Q: What does transition-state theory on rev-vdW-DF2//r2SCAN+rVV10 (no better than guessing on published processes) give for the initial uptake of RuO4 after the inhibitor butyl(dimethylamino)dimethylsilane (100 Pa; a full layer wherever it stays) on bare TiN(100) versus amorphous SiO2 with 4.1 OH per nm² (precursor at 10 Pa) (remark: this method missed its lab check on sticking probabilities; first steps on ideal surfaces, not a film's selectivity; one patch of a glass that a learned potential made; the slab has a lower form; this approach missed its lab check on selectivity; uptake on SiO2 may be too high; uptake on TiN(100) may be too high)?
A: The log10(rate on TiN(100) / rate on SiO₂) at 150 °C is 8.6 and the log10(rate on TiN(100) / rate on SiO₂) at 250 °C is 8.5.